When a Cl dopant on a Te site in Cd$_{2}$Zn$_{2}$S$_{3}$Te (R3m) (substitution level 1/4) is calculated with r2SCAN+D3(BJ)-ATM+SOC, the substitution energy is -0.87 eV.
We ran SOGGA on a Ni dopant on a Rh site in ScHfIrRh (F-43m) (substitution level 1/8) (remark: doubtful: it includes the strain energy of another functional's geometry) and found that its substitution energy is 0.81 eV.
When Ti$_{4}$Ru$_{2}$Ir (P-1) is calculated with PET-OMat-S (machine-learned potential), the transverse speed of sound in a polycrystal is 3.100 km/s and the elastic Debye temperature is 418.4 K.
We ran rVV10 on neutral interstitial Li in BSF (Amm2) (24-atom host supercell, chemical potentials taken from the elemental phases) and found that its formation energy is -0.54 eV.
We ran r2SCAN+rVV10 on an Ir dopant on a Pb site in tetragonal PbTiO$_{3}$ (substitution level 1/8) and found that its calculated widest gap near the Fermi level is 1.351 eV.
We ran r2SCAN on Sn$_{2}$GeSi$_{3}$N$_{8}$ (Cc) and found that its mean electronic relative permittivity is 4.683 and its long-wavelength refractive index (mean over directions) is 2.164.
We ran HSE06 on a neutral N vacancy (next to 1 Al and 5 Sc) in Sc4In3AlN8 (Pm) (32-atom cell, from the pure elements) (remark: doubtful: it includes the strain energy of another functional's geometry) and found that its formation energy is 4.38 eV.
When the (11-20) surface of SrCoNi2 (R-3m) (8.0 Å film) is calculated with mBEEF, the density of states within about 0.2 eV of the Fermi level is 0.623 states/eV per atom, the spin polarisation near the Fermi level is -43.15 % and the largest spin moment on one atom is 1.971 μB.
When a vanadium dopant on a Sn site in A15 Ta$_{3}$Sn (substitution level 1/8) is calculated with r2SCAN-L, the density of states within about 0.4 eV of the Fermi level is 0.935 states/eV per atom.
We ran PET-OMat-S (machine-learned potential) on Co substituting for Cu in YNi3Cu2 (P6/mmm) (1 in 12) and found that its substitution energy is 0.23 eV.
We ran SevenNet-0 (machine-learned potential) on MgSc$_{3}$Fe$_{2}$ (P4/mmm) and found that its lowest optical phonon at the zone centre (negative if imaginary) is 47.18 cm⁻¹.
We ran HSE06 on TiV3C2P2 (P3m1) and found that its density of states within about 0.4 eV of the Fermi level is 0.286 states/eV per atom.
When Hf$_{2}$TiSiGe (Pmc2$_{1}$) is calculated with PET-OMat-S (machine-learned potential), the shear modulus (Hill average) is 80.98 GPa, the Young's modulus (Hill average) is 203.5 GPa, the highest zone-centre vibration of the computed cell is 381.8 cm⁻¹, the energy of mixing from Hf2TiSi2 and Hf2TiGe2 in the P4/mbm structure is 0.897 meV/atom, the Poisson's ratio (Hill average) is 0.257 and the longitudinal speed of sound in a polycrystal is 5.104 km/s.
When a neutral S interstitial in BaLaCuS2Se (Cmcm) (36-atom cell) is calculated with r2SCAN, the calculated widest gap near the Fermi level is 1.590 eV and the calculated gap between filled and empty levels is 1.590 eV.
We ran PBEsol on a Sb dopant on a Sn site in ScAgSn (P6$_{3}$mc) (substitution level 1/12) and found that its substitution energy is 0.01 eV.
When the (10-10) surface of La3Pt2CuIn3 (P-62m) (6.7 Å film) is calculated with r2SCAN, the work function is 2.60 eV.